First-principles data

* orthorhombic Hf0.5Zr0.5O2(100) on amorphous Al2O3, Al atom (bonded to 1 H at 1.69 Å and 4 O at 1.84 to 1.92 Å; bonded to the added H; 3.6 Å into the amorphous Al2O3 from the interface) at interstitial H (charge -1; 2.3 Å into the amorphous Al2O3 from the interface) in a stack: HSE06 (remark: one small model of the interface; the alloy is an ordered stand-in; includes a wider rearrangement of the stack; atoms move off their sites) ground-state intrinsic atomic orbital charge q_IAO of Al 1.22 e
* a-Al2O3/a-InGaZn4O7 stack, Al atom (bonded to 5 O at 1.83 to 1.94 Å; 3.7 Å from the defect's centre; 3.6 Å into the amorphous Al2O3 from the interface) at an O vacancy with added 2 H (charge +2; 0.1 Å into the amorphous Al2O3 from the interface) in a stack: HSE06 (remark: one small model of the interface; includes a wider rearrangement of the stack; atoms move off their sites) ground-state intrinsic atomic orbital charge q_IAO of Al 1.35 e
* Al2O3-covered, cation-terminated In0.5Ga0.5As(001), Al atom (bonded to 4 O at 1.70 to 1.79 Å; 1.4 Å into the amorphous Al2O3 from the interface) in a stack: HSE06 (remark: one small model of the interface; the alloy is an ordered stand-in) ground-state intrinsic atomic orbital charge q_IAO of Al 1.33 e
* a-Al2O3/a-SiO2 stack, Al atom (bonded to 1 H at 1.62 Å, 3 O at 1.77 to 2.10 Å and 1 Si at 2.43 Å; bonded to the added H; 2.1 Å into the amorphous Al2O3 from the interface) at an O vacancy with added H (charge -1; 1.2 Å into the amorphous Al2O3 from the interface) in a stack: HSE06 (remark: one small model of the interface; atoms move off their sites) ground-state intrinsic atomic orbital charge q_IAO of Al 0.91 e